Calculated properties

r2SCAN on HSE06 geometries predicts that the (Ge(Si) + O(C)) complex in 4H-CSi (4H polytype, charge +1, spin 1/2, on the hexagonal site of C and the quasi-cubic site of Si, about Cs symmetry, nucleus: C with 4 Si at 1.87 to 1.89 Å, 4.64 Å from the atom with the most spin) (remark: in a test radical the isotropic part was over 25% off the all-electron value) has a carbon-13 contact hyperfine coupling of 19.0 MHz and an anisotropic ¹³C HFC A_aniso (A∥ = A_iso + 2A_aniso) of 1.75 MHz.
r2SCAN ΔSCF predicts that the point defect Rh(Ti) in tetragonal O₃SrTi (charge -1, atom: O with 1 Ti at 1.88 Å, 1 Rh at 2.00 Å and 4 Sr at 2.68 to 2.84 Å, 2.0 Å from the defect) (remark: such values missed their lab check) has an O 1s XPS chemical shift vs. the equivalent site in the defect-free crystal of 0.28 eV, a ΔE_B(O 1s) relative to the perfect-crystal O site average of 0.28 eV, an O 1s BE shift due to initial-state effects, relative to the same lattice site in the pristine bulk of 0.38 eV and a screening contribution to the O 1s binding-energy shift with respect to the corresponding site in the pristine crystal of -0.10 eV.
rev-vdW-DF2 gives bilayer Ga₂Te₃ in the α-In₂Se₃ structure with oppositely polarized layers (tetrahedral sides inward, AcBbA BcCaB stacking) (registry given bottom first, anions in caps) (remark: not checked against measurements; rough, as the gap is nearly or fully closed; a layer's own planes slip at some shifts, so it may keep its form only by symmetry) a valence band edge referenced to the upper vacuum level of -5.261 eV and an E_CBM − E_vac (top side) of -5.189 eV.
ωB97M(2) with measured sublimation enthalpies gives the reaction MoH2Cp2(g) + 2/3 H2(g) → Mo(s) + 10/3 CH3CCH(g) (remark: the same calculation in ωB97M-V missed its lab check) a Δ_rH(298 K) of 3.93 eV.
DFT (r2SCAN) predicts that vacancy-mediated migration of Zr in NNb (P-6m2) (occupying the Nb lattice site, associated with a missing Nb atom) has a Bader charge on Zr at the saddle point of 1.92 e, a μ(Zr) at the transition state of 0 Bohr magnetons, a transition-state relaxation volume of 0.4 Å3, a d_min(Zr-N) at the TS of 2.22 Å and a d_min(Zr-Nb) at the TS of 2.89 Å.
r2SCAN+rVV10//rev-vdW-DF2 predicts that the reaction Ru(Me-amd)2(CO)2* → Ru(Me-amd)2(CO)* + CO* on Al-terminated RuAl(100) precovered with 14.9 Al per nm² (1.61 nm² cell, Me-amd: N,N'-dimethylacetamidinate) (remark: the same calculation in rev-vdW-DF2 missed its lab check on clean surfaces' barriers; the saddle has no imaginary mode on a rigid slab; the surface itself rearranges; the layer is metastable; an earlier saddle may be higher; it binds differently on the clean surface) has a change in apparent activation energy relative to the clean surface, both measured from the gas phase of -0.20 eV.
hybrid DFT (HSE06) predicts that the point defect Nb(Zn) in ordered ZnSe₀.₂₅S₀.₇₅ (P-43m) (atomically ordered alloy) (remark: a charge may not be stable) has a maximum stable charge state, q_max of 3 e.
PBEsol ΔSCF on HSE06 geometries predicts that an N atom (bonded to 4 Ga at 1.88 to 1.98 Å; 3.2 Å from the defect's centre; 1.6 Å into the GaN from the interface at the Ga face (0001) of GaN) at an N vacancy with added F (charge +2; 1.6 Å into the GaN from the interface at the Ga face (0001) of GaN) in a stack of pseudomorphic Al0.25Ga0.75N on GaN(0001) (remark: atoms' shifts narrowly missed their lab check; one small model of the interface; the alloy is an ordered stand-in) has a change in the same atom's N 1s binding energy on introducing the defect of 0.82 eV, a N 1s chemical shift due to initial-state effects, relative to the same atom in the defect-free system of 0.85 eV and a core-hole screening contribution to the N 1s shift with respect to the same atom in the absence of the defect of -0.03 eV.
r2SCAN+rVV10//rev-vdW-DF2 gives Ir(cyclo[C(CH₂)CHCHCHCH])* on Ir(100) (remark: the same calculation in rev-vdW-DF2 missed its lab check; an adsorbate's ring lies on the surface, and has nearly left its metal) a formation energy, ΔE_form, using solid Ir, CH₄ gas and H₂ gas as references of 4.82 eV.
one-shot HSE06 on r2SCAN+rVV10 orbitals and geometries predicts that a substrate-free ZrO₂ film 8 cation layers thick, cut parallel to the (112) plane of the tetragonal P42/nmc crystal (hkl relative to a 3.6 Å × 3.6 Å × 5.2 Å cell, unpassivated) (remark: not checked against measurements; it may have no barrier to the lower form; only metastable; the k-mesh can miss a band edge) has an electron affinity E_vac − E_C (bulk E_C, avg. of both faces) of 2.01 eV.
r2SCAN molecular dynamics predicts that one impact of a neutral 15 eV Ar atom on reconstructed F-terminated a-SiO₂ surface (incident along the normal, aimed at a point 0.1 Å from the highest atom, which is F, on a line that passes 0.10 Å from F 0.8 Å above the top and 1.02 Å from Si 0.4 Å below the top, slab at 0 K) (remark: not checked against measurements; a longer run might end differently; one trajectory, not a mean; a learned potential made the glass) has a relaxed depth of the remaining Ar relative to the host's highest atom, positive below of 1.5 Å, a distance from the Ar that stays to the nearest F atom (after relaxing) of 3.39 Å, a count of broken slab bonds among the remaining atoms after relaxation of 1 and a number of new bonds in the slab between the atoms that remain, after relaxing of 2.
G0W0@ωB97X-D3(BJ)//ωB97X-D3(BJ) predicts that gaseous Si(OH)3(OEt) (name: ethoxytrihydroxysilane) has a binding energy of occupied level 13 counted down from the HOMO, degenerate levels counted once of 18.0 eV and a binding energy of occupied level 14 counted down from the HOMO, degenerate levels counted once of 19.4 eV.
RPBE ΔSCF on r2SCAN+rVV10 geometries predicts that an S atom (bonded to H and C, and to 2 Rh of the surface) of intact adsorbed MeSH on clean (111) surface of rhodium (θ = 1.01 nm⁻²) (remark: its lab check passed, but had no case like this; at best metastable, as a reacted form is lower) has an E_B(S 2p3/2) (E_F = 0, calibrated to one experimental line) of 164.13 eV.
r2SCAN on HSE06 geometries predicts that the (Zn(Ga) + Zr(Ga)) complex in β-Ga₂O₃ (C2/m) (charge +1, spin 1/2, on the Ga site with 4 O at a mean 1.84 Å and the Ga site with 6 O at a mean 2.00 Å, about C1 symmetry, nucleus: O with 3 Ga at 1.87 to 2.03 Å, 2.38 Å from the atom with the most spin) (remark: in a test radical the isotropic part was over 25% off the all-electron value) has an isotropic ¹⁷O HFCC of -61.5 MHz and an anisotropic ¹⁷O hyperfine coupling constant b (A∥ = a + 2b) of -44.8 MHz.
hybrid DFT (HSE06) gives the (Mg(C) + S(C)) complex in cubic diamond (C) (charge -1, spin 1/2, about Cs symmetry, nucleus: C with 3 C at 1.47 to 1.52 Å and 1 Mg at 1.80 Å, 2.61 Å from the atom with the most spin) (remark: this charge is never the stable one; probably depends on the cell's size) a carbon-13 contact hyperfine coupling of 25.0 MHz, an anisotropic ¹³C HFC A_aniso (A∥ = A_iso + 2A_aniso) of 2.25 MHz, a net spin within the atom's Voronoi cell of 0.028 electrons, a s contribution to the site's PAW-sphere spin magnetisation of 0.003 electrons and an atomic p spin population ρ_p (PAW sphere) of 0.010 electrons.
optB86b-vdW gives a 5-layer MoSe₂ slab in AbA CaC AbA BcB CaC registry (registry given bottom first, anions in caps) (remark: not checked against measurements) a ΔV (electrostatic potential averaged over atomic sites, layer 2 − layer 1, counted from the bottom) of 57.9 mV, a ΔV (electrostatic potential averaged over atomic sites, layer 3 − layer 2, counted from the bottom) of -50.2 mV, a ΔV (electrostatic potential averaged over atomic sites, layer 4 − layer 3, counted from the bottom) of -52.5 mV and a ΔV (electrostatic potential averaged over atomic sites, layer 5 − layer 4, counted from the bottom) of -60.1 mV.